compound	space group	theory	result
Sc2O2S	P63/mmc	r²SCAN	hole polaron coupling constant (Froehlich alpha) 1.74; E_bind of the hole polaron 123 meV; polaron-renormalised hole mass 1.6 m_e
Bi2O9W2	Pbcn, no. 60	r²SCAN	hole polaron coupling constant (Froehlich alpha) 4.09; E_bind of the hole polaron 243 meV; polaron-renormalised hole mass 8.7 m_e
14H-SiC	P3m1	r²SCAN	hole polaron coupling constant (Froehlich alpha) 0.693; E_bind of the hole polaron 85 meV
10H-SZn	-	r²SCAN	hole polaron coupling constant (Froehlich alpha) 1.17; E_bind of the hole polaron 51 meV; polaron-renormalised hole mass 1.5 m_e